Computed values

Q: What does PET-OMat-S (machine-learned potential) give for a neutral lanthanum monovacancy (4-fold site) in La3O2Sn (space group I4/mmm) (30 atoms per supercell, pure elements as reference)?
A: The defect formation enthalpy ΔH_f is 0.0 eV.

Q: What does LDA give for a neutral zinc monovacancy in ordered Hg0.5Zn0.5Se (space group Pmn2_1) (32 atoms per supercell, pure elements as reference) (remark: doubtful: it includes the strain energy of another functional's geometry)?
A: The defect formation enthalpy ΔH_f is 2.9 eV.

Q: What does TM give for a neutral calcium-on-yttrium antisite in CaNSnY2 (space group P4/mmm) (30 atoms per supercell, pure elements as reference) (remark: doubtful: it includes the strain energy of another functional's geometry)?
A: The defect formation enthalpy ΔH_f is 0.2 eV.

Q: What does PET-OMAD-S (machine-learned potential) give for the neutral indium self-interstitial in AlAs4GaIn2 (space group I-42m) (40 atoms per supercell, pure elements as reference)?
A: The defect formation enthalpy ΔH_f is 1.9 eV.

Q: What does PBEsol+D3 give for the neutral zinc self-interstitial in SSe2Te3Zn6 (space group Cm) (24 atoms per supercell, pure elements as reference) (remark: doubtful: it includes the strain energy of another functional's geometry)?
A: The defect formation enthalpy ΔH_f is 1.7 eV.

Q: What does r²SCAN give for a neutral gold monovacancy (site 2 of 4) in Ag4Au7Pd (space group P-1) (24 atoms per supercell, pure elements as reference)?
A: The defect formation enthalpy ΔH_f is 0.9 eV.

Task: estimate the r²SCAN result for a neutral Se vacancy (next to 2 Sb and 1 Sc) in a sheet of ScSbSe2Te (30-atom cell, from the pure elements).
Answer: defect formation enthalpy ΔH_f 2.3 eV

Task: estimate the rev-vdW-DF2 result for a neutral ruthenium-on-aluminum antisite (site 2 of 2) in AlBa2O6Ru (space group R-3m) (40 atoms per supercell, pure elements as reference) (remark: not the ground state; doubtful: it includes the strain energy of another functional's geometry).
Answer: defect formation enthalpy ΔH_f 4.7 eV

Task: estimate the r2SCAN+SOC result for a neutral arsenic-on-palladium antisite (10-fold site) in As3Ca2Pd6 (space group P31m) (33 atoms per supercell, pure elements as reference) (remark: doubtful: it includes the strain energy of another functional's geometry).
Answer: defect formation enthalpy ΔH_f 0.6 eV

Task: estimate the r²SCAN result for neutral interstitial carbon in Cr8Ru (space group I4/mmm) (27-atom simulation cell, Ru-rich chemical potentials).
Answer: defect formation enthalpy ΔH_f 1.6 eV

Task: estimate the AM05 result for a neutral indium-on-phosphorus antisite (site 1 of 7) in AsGa5In3P7 (space group Pmm2) (32 atoms per supercell, pure elements as reference) (remark: doubtful: it includes the strain energy of another functional's geometry).
Answer: defect formation enthalpy ΔH_f 2.7 eV

Q: What does GGA-PBEsol give for a neutral nickel-on-aluminum antisite (site 3 of 3) in Al8NiY2 (space group P4/mmm) (33 atoms per supercell, pure elements as reference)?
A: The defect formation enthalpy ΔH_f is 0.3 eV.